Calculated properties

We ran HSE06 ΔSCF on r²SCAN+rVV10 geometries on an N atom (bonded to 2 C and W, and to Si of the surface; one of 2 alike) of intact adsorbed W(NtBu)2(NMe2)2 on bare (0001) β-Si3N4 (adsorption density 0.67 nm⁻²) (remark: not checked against measurements; the surface is metastable, as it has a lower form; partly dissociated, with a bond stretched by over 18%) and found that its ΔBE N 1s (ref. N bonded to 2 C and W in gaseous W(NtBu)2(NMe2)2) is 1.49 eV.
When an N atom (in C2H5N; bonded to 2 C, and to 2 Co of the surface) of the adsorbed product of the step NMe2* → MeN=CH2* + H* (earlier: NMe2 is adsorbed alone) on bare Co(0001) (coverage 1.19 per nm²) is calculated with PBEsol ΔSCF on r²SCAN+rVV10 geometries (remark: not checked against measurements; the product may have lower forms), the core-level N 1s binding-energy shift (relative to N bonded to H and 2 C in gaseous HNMe2, after adding the adsorbate-free surface's work function) is -1.28 eV.
We ran PBEsol ΔSCF on r²SCAN+rVV10 geometries on an N atom (in C6H18N3Sn; bonded to 2 C and Sn; accepting an H bond from O) of the adsorbed product of the step O-H* + Sn(NMe2)4 → O-Sn(NMe2)3* + HNMe2 on hydroxylated monoclinic HfO2(-111) slab carrying 2.3 terminal OH groups, 2.3 bridging OH groups and 2.3 H2O molecules per square nanometer of surface (adsorption density 0.76 nm⁻²) (remark: not checked against measurements; the product may have lower forms) and found that its shift in N 1s binding energy from that of N bonded to 2 C and Sn in tetrakis(dimethylamido)tin(IV) vapour is -0.81 eV.
When an N atom (in C7H11NZr; bonded to 2 C and Zr; accepting an H bond from O) of the adsorbed product of the step O-H* + O-Zr(C5H5)(NMe2)2* → (O)2Zr(C5H5)(NMe2)* + HNMe2 (earlier: ZrCp(NMe2)3 binds at O-H and loses NMe2 as HNMe2) on OH-terminated amorphous SiO2 (4.1 OH nm⁻²) (adsorption density 0.69 nm⁻²) is calculated with PBEsol ΔSCF on r²SCAN+rVV10 geometries (remark: not checked against measurements; one small patch, and a learned potential made the glass; the surface is metastable, as it has a lower form; the product may have lower forms), the core-electron binding-energy shift, N 1s, relative to N bonded to 2 C and Zr in ZrCp(NMe2)3 gas, averaged over 3 such sites is 1.02 eV.
When an N atom (in C2H6N; bonded to 2 C, and to 2 Mo of the surface) of reacted W(NtBu)2(NMe2)2 (split into C10H24N3W (on Mo) and C2H6N (on Mo)) on clean Mo(110) (adsorption density 0.65 nm⁻²) is calculated with r²SCAN ΔSCF on r²SCAN+rVV10 geometries (remark: not checked against measurements; other products may be lower), the core-level N 1s binding-energy shift (relative to N bonded to 2 C and W in gaseous W(NtBu)2(NMe2)2, after adding the adsorbate-free surface's work function) is -0.21 eV, the initial-state part of the N 1s shift (relative to N bonded to 2 C and W in gaseous W(NtBu)2(NMe2)2, after adding the adsorbate-free surface's work function) is 1.86 eV and the final-state (screening) part of the N 1s shift (relative to N bonded to 2 C and W in gaseous W(NtBu)2(NMe2)2, after adding the adsorbate-free surface's work function) is -2.07 eV.
We ran r²SCAN ΔSCF on the complex formed by fluorine replacing nitrogen and indium replacing gallium in wurtzite GaN in #186 (charge 0, atom: N with 3 Ga at 1.90 to 1.92 Å and 1 In at 2.18 Å, 2.2 Å from the defect) (remark: such values missed their lab check) and found that its N 1s core-level shift relative to the perfect crystal is -0.58 eV, its N 1s BE shift due to initial-state effects, relative to the perfect lattice is -0.48 eV and its core-hole screening component of the nitrogen 1s XPS chemical shift vs. the defect-free crystal is -0.10 eV.
We ran HSE06 ΔSCF on r²SCAN+rVV10 geometries on a surface N atom (bonded to 3 Al, and to Hf of the adsorbate; 0.1 Å above the adsorbate-free surface's top heavy atom) beside adsorbed HfCp(NMe2)3 (with a ligand detached from its metal) on clean (10-10) surface of AlN (adsorption density 0.59 nm⁻²) (remark: its lab check passed, but had no case like this; partly dissociated, with a bond stretched by over 18%; at best metastable, as a reacted form is lower) and found that its XPS chemical shift of N 1s from the substrate component is -0.30 eV.
We ran r²SCAN ΔSCF on r²SCAN+rVV10 geometries on an N atom (in C16H41HfN4; bonded to H, 2 C and Hf; donating an H bond to O) of reacted Hf(NEt2)4 (turned into C16H41HfN4 (with H from the slab, on O)) on hydroxylated m-ZrO2(-111) slab with 4.5 bridge-bonded OH per nm² of surface (adsorption density 0.56 nm⁻²) (remark: not checked against measurements; other products may be lower) and found that its N 1s binding-energy shift relative to gas-phase Hf(NEt2)4 (N bonded to 2 C and Hf) is 1.48 eV, its initial-state part of the N 1s shift (relative to N bonded to 2 C and Hf in gaseous Hf(NEt2)4) is 1.92 eV and its final-state (screening) part of the N 1s shift (relative to N bonded to 2 C and Hf in gaseous Hf(NEt2)4) is -0.44 eV.
When an N atom (in C6H18AlN3; bonded to 2 C and Al; one of 2 alike) of reacted Al(NMe2)3 (turned into C6H18AlClN3 (with Cl from the slab, on Si)) on chlorine-passivated Si(100)-2×1 surface with a single Cl on every dimer atom (adsorption density 0.85 nm⁻²) is calculated with PBEsol ΔSCF on r²SCAN+rVV10 geometries (remark: not checked against measurements; other products may be lower), the N 1s core-level shift vs. N bonded to 2 C and Al in gaseous tris(dimethylamido)aluminum is -1.13 eV.
When an N atom (in H3N2; bonded to H and N, and to In of the surface) of the adsorbed product of the step N2H4 → NHNH2* + H* (N2H4 dissociates at a bond to H) on clean (110) surface of InP (adsorption density 0.68 nm⁻²) is calculated with HSE06 ΔSCF on r²SCAN+rVV10 geometries (remark: not checked against measurements; the product may have lower forms), the N 1s binding energy minus that of N bonded to 2 H and N in gaseous N2H4 is -3.35 eV.
We ran RPBE ΔSCF on r²SCAN+rVV10 geometries on an N atom (bonded to 2 C and Ta; one of 3 alike) of intact adsorbed Ta(NMe2)5 on distorted form of the adsorbate-free c-TaN(100) surface (adsorption density 0.65 nm⁻²) (remark: not checked against measurements; the thin slab distorts; the surface is metastable, as it has a lower form; partly dissociated, with a bond stretched by over 18%; the slab is probably too thin, so it may be 0.4 eV off; the hole is probably overscreened in this small cell; a charge-transfer final state, so the main line may lie higher) and found that its core-level N 1s binding-energy shift (relative to N bonded to 2 C and Ta in gaseous Ta(NMe2)5, a mean over 5 such atoms, after adding the adsorbate-free surface's work function) is -1.01 eV.
We ran r²SCAN ΔSCF on r²SCAN+rVV10 geometries on an N atom (in C6H18N3Ta; bonded to 2 C and Ta; N-C 1.44 Å, N-Ta 2.08 Å; one of 2 alike) of the adsorbed product of the step O-H* + O-Ta(NMe2)4* → (O)2Ta(NMe2)3* + HNMe2 (earlier: Ta(NMe2)5 binds at O-H and loses NMe2 as HNMe2) on hydroxylated hexagonal La2O3(0001) (10.0 OH/nm²) (adsorption density 0.83 nm⁻²) (remark: not checked against measurements; one of several forms of this termination; the surface is metastable, as it has a lower form; the product may have lower forms; a little less sure, as it converged slowly) and found that its N 1s core-level shift referenced to N with 2 C neighbours and one Ta neighbour in Ta(NMe2)5 vapour, averaged over 5 such atoms is -2.13 eV and its relaxation contribution to the N 1s BE shift relative to N bonded to 2 C and Ta in the free Ta(NMe2)5 molecule, a mean over 5 such atoms is -0.75 eV.
When an N atom (bonded to 5 Ti at 2.04 to 2.22 Å; 3.7 Å from the defect's centre; in the electrode's outer plane) at La on Si's site (2.9 Å into the amorphous SiO2 from the electrode's outer plane) in a stack of TiN(001)/a-SiO2/TiN(001) stack with 1.7 extra O atoms per nm² is calculated with LAK ΔSCF on r²SCAN geometries (remark: atoms' shifts narrowly missed their lab check; one small model of the interface; atoms move off their sites), the XPS binding-energy shift of N 1s from the same atom's defect-free value is -0.76 eV.
When the complex formed by nitrogen replacing oxygen and zirconium replacing aluminum in sapphire (Al2O3) (charge 0, atom: N with 3 Al at 1.84 to 1.94 Å and 1 Zr at 1.91 Å, part of the defect) is calculated with r²SCAN ΔSCF (remark: such values missed their lab check), the N 1s core-level binding energy shift relative to substitutional N on the O site in charge state -1 is 0.96 eV, the initial-state contribution to the N 1s core-level shift relative to substitutional N on the O site in charge state -1 is 1.29 eV and the core-hole screening contribution to the N 1s binding-energy shift with respect to substitutional N_O with charge -1 is -0.33 eV.
We ran HSE06 ΔSCF on r²SCAN+rVV10 geometries on an N atom (bonded to 2 C and Si, and to In of the surface; one of 2 alike) of intact adsorbed SiMe2(NMe2)2 on clean bixbyite In2O3(111) surface (adsorption density 0.56 nm⁻²) (remark: not checked against measurements) and found that its N 1s photoemission peak shift on the binding-energy scale, taking N coordinated to 2 C and one Si in vapor-phase SiMe2(NMe2)2 as zero is 1.25 eV.
We ran RPBE ΔSCF on r²SCAN+rVV10 geometries on an N atom (in C8H27HfN4; bonded to H, 2 C and Hf; donating an H bond to O; one of 3 alike) of reacted Hf(NMe2)4 (turned into C8H27HfN4 (with H3 from the slab, on O)) on TiN(111), with a full layer of O in the places of the next N, and H on one O in three (coverage 0.62 per nm²) (remark: not checked against measurements; an idealized termination; other products may be lower; the hole is probably overscreened in this small cell) and found that its N 1s CLS (reference: N bonded to 2 C and Hf in gaseous Hf(NMe2)4, adsorbate-free surface WF added) is 1.41 eV.